Compound; Space group; Case; Theory; Remark; Result
stibivanite (Sb2VO5); C2/c; spins alternating (001) planes; vdW-DF; -; "largest spin moment on one atom 0.964 μB; energy relative to the ferromagnetic start -6.01 meV per V atom"
Ti2CoAl4; Cm; -; PET-OMat-S (machine-learned potential); -; bulk modulus 110 GPa
Sc₆GeTe₃Se₂; C2/m; -; MACE-MPA-0 (machine-learned potential); -; bulk modulus 63 GPa
TaVGe; I4/mmm; -; SevenNet-l3i5 (machine-learned potential); -; volume 15.3 Å³ per atom
NOCl; Pnma; at 4 GPa; GLLB-SC; -; calculated band gap 2.88 eV
Lu₂SnSe; R3̄m; -; HSE06; -; calculated band gap 0.00 eV
Hf₃Nb₃Ir₂; Pmm2; -; PBEsol; -; volume 17.6 Å³ per atom
TiVCr₂N₄; Pmmm; -; PBEsol; doubtful; "density of states within about 0.2 eV of the Fermi level 0.488 states/eV per atom; spin polarisation near the Fermi level -14.93 %; largest spin moment on one atom 2.225 μB"
Pb₃MgS₄; Pmm2; -; PET-OMat-S (machine-learned potential); -; lowest optical phonon at the zone centre (negative if imaginary) 31.73 cm⁻¹
MoPtPdCu; F4̄3m; cell parameters taken from CoPtPdCu; r²SCAN; -; "density of states within about 0.2 eV of the Fermi level 0.965 states/eV per atom; mean Fermi velocity 2.623 10⁵ m/s"
Ir4Rh5Ni; P4/mmm; -0.5% uniaxial strain along [001]; r²SCAN; -; "lattice constant a 2.705 Å; lattice constant c 18.64 Å; density 16.33 g/cm³; mean distance to the nearest neighbour 2.656 Å; shortest distance from Ni to its first shell of neighbours 2.563 Å; longest distance from Ni to its first shell of neighbours 2.705 Å"
HCl; Pnma; pressurized to 6 GPa; r2SCAN+D3(BJ); -; calculated smallest direct gap 5.484 eV
CaZrNb₂O₈; I4̄m2; +1.5% shear, axes [110] and [001]; HSE06; -; "calculated smallest direct gap 4.821 eV; median energy of the optical transitions 9.709 eV; energy relative to the unstrained cell -0.004 meV/atom; shear stress 0.310 GPa"
Pt₈Cu; I4/mmm; -; PET-OMat-S (machine-learned potential); -; volume 15.2 Å³ per atom
Al₆VCrMn₈; I4/mmm; -; PBEsol; doubtful; net magnetic moment 0.64 μB per atom
Fe3Ni7; C2/m; -; MACE-MPA-0 (machine-learned potential); -; formation energy -0.07 eV per atom